First-principles data

crystal, space group, system, theory, computed VBM–CBM gap [eV]
Ti3In(100) surface, "I4/mmm, tetragonal", 6.0 Å thick layer, DFT-PBEsol, 0.00
Ge5Si3C2(100) surface, "Imm2, orthorhombic", 5.4 Å thick layer, hybrid DFT (HSE06), 0.00
Au3Ag6In2, -, "(001)-oriented film, about 10 Å thick, orientation given in the ordered crystal's axes, with bismuth in place of the outermost silver", DFT (LDA), 0.00
Ca3YZr2N6, -, "(010) film, about 10 Å thick ({11-20} on the underlying hexagonal axes), with Cd for the outermost Ca", hybrid DFT (HSE06), 0.00
Sc4Co(101) surface, "I4/m, tetragonal", 8.9 Å thick layer, DFT-PBEsol, 0.00
CoMg3In, "P4/mmm, tetragonal", -, DFT-PBEsol, 0.00
SrPtZn(100) surface, "P4/nmm, tetragonal", 10.8 Å thick layer, hybrid DFT (HSE06), 0.00
La2InGe(010) surface, "Amm2, orthorhombic", 13.9 Å thick layer, HISS, 0.00